Simulation summary

Calculations on adsorbed SiH$_3$ on Si-terminated PtSi(011), with lattice axes ordered b < a < c (surface cell area 1.58 nm²) with rev-vdW-DF2 (remark: not checked against measurements) yield a ΔE$_f$ per adsorbate at 0.6 nm^-2 vs. SiH$_4$(g) and H$_2$(g), mean of -0.90 eV, a ΔE$_f$ per adsorbate at 2.5 nm^-2 vs. SiH$_4$(g) and H$_2$(g), mean of -0.93 eV, a ΔE$_f$ per adsorbate at 3.8 nm^-2 vs. SiH$_4$(g) and H$_2$(g), mean of -0.90 eV, a ΔE$_f$ per adsorbate at 5.1 nm^-2 vs. SiH$_4$(g) and H$_2$(g), mean of -0.89 eV, a ΔE$_f$ per adsorbate at 5.7 nm^-2 vs. SiH$_4$(g) and H$_2$(g), mean of -0.80 eV and a ΔE$_f$ per adsorbate at 6.3 nm^-2 vs. SiH$_4$(g) and H$_2$(g), mean of -0.72 eV. Calculations on CH$_3$O adlayer on the Al/Co-terminated CoAl(110) surface (surface cell area 0.91 nm²) with optB88-vdW//rev-vdW-DF2 (remark: not checked against measurements; the surface itself rearranges; the program warned about an electronic state) yield a mean formation energy per adsorbate at 12.1 per nm², referenced to CH$_4$(g), H$_2$O(g) and H$_2$(g) of 0.58 eV. With rev-vdW-DF2, we obtain for an adlayer of N(CH3)2 on Al/Ni-terminated NiAl(110) (0.94 nm² cell) (remark: not checked against measurements; the surface itself rearranges; at best metastable in rev-vdW-DF2) a mean formation energy per adsorbate at 6.4 per nm², referenced to CH$_4$(g), NH$_3$(g) and H$_2$(g) of 2.19 eV. Calculations on NH* on Rh(111) (surface cell area 1.01 nm²) with r2SCAN+rVV10//rev-vdW-DF2 (remark: the slab's lower magnetic state isn't used) yield a ΔE$_f$ per adsorbate at 15.9 nm^-2 vs. NH$_3$(g) and H$_2$(g), mean of 0.84 eV. Calculations on Si/Ir(211) adlayer system with atomic Si (surface cell area 1.09 nm²) with rev-vdW-DF2 (remark: at best metastable in rev-vdW-DF2) yield a ΔE$_f$ per adsorbate at 16.4 nm^-2 vs. SiH$_4$(g) and H$_2$(g), mean of -1.03 eV. Calculations on CH$_3$C adlayer on the Co/Si-terminated CoSi$_2$(110) surface (surface cell area 1.21 nm²) with r2SCAN+rVV10//rev-vdW-DF2 (remark: not checked against measurements; may be too high, as it was run without spin) yield a ΔE$_f$ per adsorbate at 0.8 nm^-2 vs. CH$_4$(g) and H$_2$(g), mean of 1.64 eV, a ΔE$_f$ per adsorbate at 3.3 nm^-2 vs. CH$_4$(g) and H$_2$(g), mean of 1.90 eV, a ΔE$_f$ per adsorbate at 4.9 nm^-2 vs. CH$_4$(g) and H$_2$(g), mean of 1.98 eV and a ΔE$_f$ per adsorbate at 6.6 nm^-2 vs. CH$_4$(g) and H$_2$(g), mean of 2.02 eV. Calculations on an adlayer of EtCp on Ni/Si-terminated NiSi(010) (axes b < a < c) (surface cell area 1.73 nm²) with r2SCAN+rVV10//rev-vdW-DF2 (remark: not checked against measurements) yield a ΔE$_f$ per adsorbate at 0.6 nm^-2 vs. CH$_4$(g) and H$_2$(g), mean of 5.76 eV, a ΔE$_f$ per adsorbate at 1.2 nm^-2 vs. CH$_4$(g) and H$_2$(g), mean of 5.94 eV, a ΔE$_f$ per adsorbate at 1.7 nm^-2 vs. CH$_4$(g) and H$_2$(g), mean of 6.04 eV, a ΔE$_f$ per adsorbate at 2.3 nm^-2 vs. CH$_4$(g) and H$_2$(g), mean of 6.20 eV, a ΔE$_f$ per adsorbate at 2.9 nm^-2 vs. CH$_4$(g) and H$_2$(g), mean of 6.47 eV and a ΔE$_f$ per adsorbate at 3.5 nm^-2 vs. CH$_4$(g) and H$_2$(g), mean of 6.64 eV. With RPBE//rev-vdW-DF2, we obtain for Cp adsorbates on Al$_3$Ta(110) with Al termination (surface cell area 1.4 nm²) (remark: not checked against measurements) a ΔE$_f$ per adsorbate at 0.7 nm^-2 vs. CH$_4$(g) and H$_2$(g), mean of 6.17 eV, a ΔE$_f$ per adsorbate at 1.4 nm^-2 vs. CH$_4$(g) and H$_2$(g), mean of 6.22 eV, a ΔE$_f$ per adsorbate at 2.2 nm^-2 vs. CH$_4$(g) and H$_2$(g), mean of 6.32 eV, a ΔE$_f$ per adsorbate at 2.9 nm^-2 vs. CH$_4$(g) and H$_2$(g), mean of 6.62 eV, a ΔE$_f$ per adsorbate at 3.6 nm^-2 vs. CH$_4$(g) and H$_2$(g), mean of 6.80 eV and a ΔE$_f$ per adsorbate at 4.3 nm^-2 vs. CH$_4$(g) and H$_2$(g), mean of 7.06 eV. Calculations on an adlayer of atomic H on Si-terminated tetragonal MoSi2(112) (1.24 nm² cell) with rev-vdW-DF2 (remark: not checked against measurements) yield a mean energy of formation per adsorbate from H$_2$(g) at 0.8 per nm² of -0.52 eV, a mean energy of formation per adsorbate from H$_2$(g) at 2.4 per nm² of -0.47 eV, a mean energy of formation per adsorbate from H$_2$(g) at 4.8 per nm² of -0.38 eV, a mean energy of formation per adsorbate from H$_2$(g) at 7.3 per nm² of -0.35 eV, a mean energy of formation per adsorbate from H$_2$(g) at 9.7 per nm² of -0.34 eV and a mean energy of formation per adsorbate from H$_2$(g) at 12.1 per nm² of -0.25 eV. With r2SCAN+rVV10//rev-vdW-DF2, we obtain for an adlayer of atomic Ti on Si/Ti-terminated C54-TiSi2(131) (axes a < b < c) (surface cell area 1.11 nm²) (remark: not checked against measurements; lies above a mixture of thinner and denser layers in rev-vdW-DF2; may include the slab's own magnetism) an adlayer formation energy per adsorbate at 9.0/nm², with bulk Ti as the reference state of 0.17 eV. Calculations on an adlayer of CH3C on Al/Sc-terminated Al3Sc(111) (1.16 nm² cell) with optB88-vdW//rev-vdW-DF2 (remark: not checked against measurements; the surface itself rearranges) yield a ΔE$_f$ per adsorbate at 5.2 nm^-2 vs. CH$_4$(g) and H$_2$(g), mean of 1.83 eV, a ΔE$_f$ per adsorbate at 6.0 nm^-2 vs. CH$_4$(g) and H$_2$(g), mean of 1.83 eV, a ΔE$_f$ per adsorbate at 8.6 nm^-2 vs. CH$_4$(g) and H$_2$(g), mean of 2.05 eV and a ΔE$_f$ per adsorbate at 9.5 nm^-2 vs. CH$_4$(g) and H$_2$(g), mean of 2.10 eV. Calculations on SiH$_3$-covered Si-terminated NbSi$_2$(10$\bar{1}$2) (surface cell area 1.53 nm²) with optB88-vdW//rev-vdW-DF2 (remark: not checked against measurements) yield a ΔE$_f$ per adsorbate at 0.7 nm^-2 vs. SiH$_4$(g) and H$_2$(g), mean of -0.76 eV, a ΔE$_f$ per adsorbate at 2.6 nm^-2 vs. SiH$_4$(g) and H$_2$(g), mean of -0.85 eV, a ΔE$_f$ per adsorbate at 3.9 nm^-2 vs. SiH$_4$(g) and H$_2$(g), mean of -0.80 eV, a ΔE$_f$ per adsorbate at 5.2 nm^-2 vs. SiH$_4$(g) and H$_2$(g), mean of -0.76 eV, a ΔE$_f$ per adsorbate at 6.5 nm^-2 vs. SiH$_4$(g) and H$_2$(g), mean of -0.63 eV and a ΔE$_f$ per adsorbate at 7.8 nm^-2 vs. SiH$_4$(g) and H$_2$(g), mean of -0.48 eV.